When tricarbonyl(trimethylenemethane)ruthenium adsorbed on a full inhibitor layer of tris(dimethylamino)(methyl)silane (bound by SiMe(NMe2)3 + H* → SiC5H15N2* + C2H7N; 1.4 per nm²) on OH-terminated amorphous SiO₂ (4.1 OH nm⁻²) (1.45 nm² supercell) is calculated with r2SCAN+rVV10 (remark: not checked against measurements; one patch of a glass that a learned potential made; the slab has a lower form), the adsorption energy for molecular (undissociated) adsorption, negative if favourable is -0.64 eV.